{"formula": "Cl atom elimination from WF2Cl2 upon gas-phase electron capture to leave the WF2Cl⁻ anion", "xc": "ωB97M-V//ωB97X-D3(BJ)", "remark": "not checked against measurements", "thermochemical threshold energy at 0 K [eV]": 2.39}
{"formula": "isolated S⁰–Ir⁰ atom pair", "case": "spin treatment: unrestricted, state: lowest found", "xc": "scalar-relativistic r2SCAN", "net number of unpaired spins (0.7 Å apart)": 1, "net number of unpaired spins (0.8 Å apart)": 1, "net number of unpaired spins (0.9 Å apart)": 3, "net number of unpaired spins (1 Å apart)": 3, "net number of unpaired spins (1.1 Å apart)": 3, "net number of unpaired spins (1.2 Å apart)": 1}
{"formula": "the gas-phase dissociation GeCl2I⁻ → GeClI + Cl⁻", "xc": "ωB97M-V//ωB97X-D3(BJ)", "remark": "not checked against measurements", "dissociation energy at 0 K [eV]": 2.33}
{"formula": "GaN (wurtzite), Li content 16.7% and Nb content 16.7% of cation sites", "case": "cell and ions relaxed to zero stress, single Ga32Li8Nb8N48 SQS cell", "xc": "DFT (r2SCAN)", "remark": "the same calculation in r2SCAN+rVV10 missed its lab check; the gap is narrow, which makes responses unsure", "optical permittivity perpendicular to c": 6.69, "optical permittivity along c": 7.18}
{"formula": "diamond-cubic germanium", "sg": "Fd-3m, cubic", "case": "H interstitial paired with a lattice vacancy, total magnetic moment 1 μB for q = 0 and 0 μB for q = -1", "xc": "DD-r2SCAN", "remark": "the spin is unsure; a lower electronic state was found; such barriers missed their lab check, and real ones can be far lower", "Marcus capture barrier (electron capture at charge 0) [eV]": 0.63, "Marcus capture barrier (hole capture at charge -1) [eV]": 0.02}
{"formula": "interstitial H in amorphous In2O3", "case": "180-atom sample no. 3", "xc": "r2SCAN + transition-state theory", "remark": "a learned potential made the glass; the activation energy is too high, to judge by measurements", "activation energy of the defect's diffusivity (charge +1, 100 to 400 °C) [eV]": 1.28, "log10 of the diffusivity's Arrhenius prefactor in cm²/s (charge +1, 100 to 400 °C)": -1.6}
{"formula": "oxygen vacancy in amorphous indium–gallium–zinc oxide (In:Ga:Zn atomic ratio 2:3:1)", "case": "model 5 (174 atoms/cell)", "xc": "r2SCAN + transition-state theory", "remark": "a learned potential made the glass; not checked against measurements", "log10 of the defect's diffusivity in cm²/s (at 100 °C, Fermi level at the conduction band minimum, with trapping at charge 0)": -19.9, "log10 of the defect's diffusivity in cm²/s (at 200 °C, Fermi level at the conduction band minimum, with trapping at charge 0)": -16.1, "log10 of the defect's diffusivity in cm²/s (at 300 °C, Fermi level at the conduction band minimum, with trapping at charge 0)": -13.6, "log10 of the defect's diffusivity in cm²/s (at 400 °C, Fermi level at the conduction band minimum, with trapping at charge 0)": -11.9}
{"formula": "TiAl (titanium monoaluminide)", "sg": "P4/mmm, tetragonal", "case": "neutral Ti-site vacancy, referenced to elemental Ti", "xc": "r2SCAN+rVV10 on rescaled r2SCAN geometries", "remark": "not checked against measurements; run without spin, though r2SCAN would give the crystal moments", "formation energy [eV]": 2.14}
{"formula": "a-In-Ga-Zn-O (In:Ga:Zn = 1:4:1) containing an H_i defect", "case": "charge state +1, OH group bound to Zn (1.91 Å) and In (2.18 Å) through O, H···O distance to the next O 1.98 Å", "xc": "DFT (r2SCAN)", "remark": "a learned potential made the glass; this method's wavenumbers just missed their lab check", "harmonic O-H stretch wavenumber [cm-1]": 3588, "O-H bond length [Å]": 0.973, "Bader charge of H [e]": 0.59}
{"formula": "otherwise hydrogen-passivated Ge(001)(2×1) with one phosphorus atom incorporated as the first atom's intradimer neighbour", "case": "reaction Cl* + H* → HCl(g) (recombinative desorption) at neighbouring atoms of two dimers in one row (Ge-Cl and Ge-H), P without H, 2.56 nm² supercell", "xc": "RPBE//r2SCAN+rVV10", "remark": "r2SCAN+rVV10 missed its lab check on barriers; no saddle was found", "activation barrier [eV]": 1.54}
{"formula": "a proton bound to O at the 180° domain wall on (010) in polar orthorhombic (Pca21) HfO2", "case": "with the tetragonal pattern kept and the polar layers in register, charge +1, defect at (0.25, 0.75, 0.25) of the non-polar parent's cell, 3-fold O site, one defect per 53 Å² of wall, wall moving with oxygen staying in its cation tetrahedron", "xc": "HSE06 on r2SCAN+rVV10 geometries", "remark": "not checked against measurements", "barrier for the same area of wall without the defect [eV]": 0.254}
{"formula": "gas-phase dissociative electron attachment e⁻ + Si(NMe2)3(OH) → Si(NMe2)3⁻ + OH", "xc": "B2GP-PLYP-D3(BJ)//ωB97X-D3(BJ)", "remark": "not checked against measurements", "thermochemical threshold energy at 0 K [eV]": 4.75}
{"formula": "a C dangling bond (backed by three C, a C on a Si site of the top layer) with added H near the interface of SiO2 on the polar faces of 4H-SiC (model 4)", "case": "1.1 Å into the 4H-SiC from interface 1, the Si face, (0001), of 4H-SiC against SiO2", "xc": "DFT (r2SCAN)", "remark": "one site in one model; a lower structure may be missing; the same calculation in HSE06 missed its lab check", "binding energy (positive if bound) relative to a free H atom (charge 0 before and after) [eV]": 4.06, "binding energy (positive if bound) relative to a free H atom (Fermi level at the VBM of 4H-SiC) [eV]": 3.01, "binding energy (positive if bound) relative to a free H atom (Fermi level at mid-gap of 4H-SiC) [eV]": 4.06, "binding energy (positive if bound) relative to a free H atom (Fermi level at the CBM of 4H-SiC) [eV]": 4.06}
{"formula": "gas-phase dissociative electron attachment e⁻ + Zr(NMe2)(OH) → Zr(OH)⁻ + NMe2", "xc": "r2SCAN-D4//ωB97X-D3(BJ)", "remark": "not checked against measurements; a ground state's spin is unsure", "thermochemical threshold energy at 0 K [eV]": 3.12}
{"formula": "RuAl (ruthenium monoaluminide)", "sg": "Pm-3m, cubic", "case": "step along [010] on the Al-terminated (100) surface, single-height step on vicinal (501) with 14.9 Å wide terraces, no reconstruction, PBEsol lowest-energy edge at midpoint chemical potentials, minimum coordination number 6 at Al, 0.5 extra Al atoms per repeat unit with respect to the bulk and terraces", "xc": "r2SCAN+rVV10 on rescaled PBEsol geometries", "remark": "this method missed its lab check", "step formation energy per period (chemical potentials midway between the pure elements' limits) [meV]": 1038, "step formation energy per length (chemical potentials midway between the pure elements' limits) [meV/Å]": 348.2, "step formation energy per period (Ru-rich, at pure Ru's chemical potential) [meV]": 1388, "step formation energy per period (Al-rich, at pure Al's chemical potential) [meV]": 688}
{"formula": "amorphous Ga-Zn-O with Ga:Zn = 1:2", "case": "Ga atom (bonded to 4 O; 3.02 Å from the defect) at interstitial H (charge -1; as a hydroxyl; nearest metals Zn at 2.5 Å, Zn at 2.7 Å, Zn at 2.8 Å, Ga at 2.9 Å and Ga at 3.0 Å)", "xc": "DFT (r2SCAN)", "remark": "not checked against measurements; a learned potential made the glass; it may ionize in a larger cell; metals trap two of the electrons, and in HSE06 such forms are almost never as stable as charge +1; without the cell's charged background, about 0.2 eV higher per unit of positive charge; with the core hole its sign may differ", "initial-state Ga 1s binding-energy shift (relative to its element's mean in the defect-free film) [eV]": -0.39, "initial-state Ga 1s binding-energy shift (relative to the same atom without the defect) [eV]": 0.07}